Simulation summary

Task: estimate the the study of doping limits (r²SCAN+rVV10, against HSE06's band edges) result for ZnAlPSe [R3m].
Answer: p-type doping limit above the valence-band top 0.82 eV, n-type doping limit below the conduction-band bottom 0.65 eV and lower doping limit 0.65 eV

Q: What does PBEsol give for BaCu2O4 [Pnma]?
A: The density is 5.06 g/cm³ and the energy above competing phases is 32 meV/atom.

Task: estimate the r²SCAN+U result for MoO(AsO4) [P4/n].
Answer: bulk modulus 50 GPa

Task: estimate the r2SCAN result for Hf13N12Te12 [P2/m].
Answer: volume 19.9 Å³/atom

Task: estimate the r²SCAN+rVV10 result for the (211) surface of Na2CdSe2 [Ibam].
Answer: surface energy 0.43 J/m2

Q: What does r²SCAN+rVV10 give for Li2Cr2O7 [P21/c]?
A: The density is 3.10 g/cm³, the energy above competing phases is -2 meV/atom and the cohesive energy is 4.79 eV/atom.

Q: What does r²SCAN+rVV10 give for CsHf11Bi3 [C2/m]?
A: The density is 11.53 g/cm³, the energy above competing phases is 5 meV/atom, the cohesive energy is 5.64 eV/atom and the states at Fermi level is 0.52 per eV per atom.

Task: estimate the r2SCAN result for Na3Cu26 [P4/mmm].
Answer: mean surface energy of the equilibrium shape 0.52 J/m², share of the equilibrium shape on its main form of face 73 %, flatness of the equilibrium shape 5.14, elongation of the equilibrium shape 1, sphericity of the equilibrium shape 0.61 and formation energy of a 5 nm particle 0.135 eV per atom

Task: estimate the r2SCAN result for CaRh3Si2 [Imma].
Answer: density 7.06 g/cm³, energy above competing phases -19 meV/atom, cohesive energy 5.62 eV/atom and states at Fermi level 0.34 per eV per atom

Q: What does r2SCAN give for MnCo2Rh6 [P-31m]?
A: The density is 11.08 g/cm³, the energy above competing phases is 85 meV/atom, the cohesive energy is 5.07 eV/atom and the states at Fermi level is 1.03 per eV per atom.

Task: estimate the r²SCANh result for AgMgGe22O46 [P2/m].
Answer: formation energy -1.76 eV/atom

Task: estimate the r2SCAN result for a (100)-oriented surface of chalcopyrite BeSnP2.
Answer: ionization energy 5.50 eV

Q: What does r2SCAN give for Y3Zr2Pt3 [P63/mcm]?
A: The shear modulus is 28 GPa and the Young's modulus is 77 GPa.

Q: What does r²SCAN+D4 give for Sb4Te [R-3m]?
A: The formation energy is 0.01 eV/atom.

Q: What does r2SCAN give for a (130)-oriented surface of Ta3AlN [Cmcm]?
A: The surface energy is 1.84 J/m2.

Q: What does r²SCAN+rVV10 give for V_Te⁰ in W4SiTe8 [F-43m] (Te-rich)?
A: The formation energy is 2.78 eV.

Q: What does r2SCAN give for a (111)-oriented surface of CrB-type ThRh?
A: The work function is 3.35 eV.

Q: What does r2SCAN give for Ni2Cu49Ge6 [Cm]?
A: The net magnetic moment is 0.00 μB/atom.

Task: estimate the r2SCAN result for CsNi4As2 [Cmmm].
Answer: formation energy -0.28 eV/atom

Q: What does r2SCAN give for TaAsO4 [Pmna]?
A: The volume is 14.0 Å³/atom.

Q: What does r²SCAN+rVV10 give for ordered Hg0.5Cd0.5Te [I-42d] (temperature: 300)?
A: The lattice thermal conductivity along c at 300 K by the Boltzmann equation in r2SCAN is 0.66 W/(m K).

Task: estimate the r2SCAN result for He_i in Hf3Ge [I-4] (remark: in a cell of 16 atoms).
Answer: binding energy of one added He atom -1.97 eV and volume that one added He atom takes up 4.4 Å³

Task: estimate the r2SCAN result for a (11-2)-oriented surface of Pd13Si2 [P-1].
Answer: work function 5.05 eV

Task: estimate the r2SCAN result for MgHfW3O12 [P213].
Answer: bulk modulus 41 GPa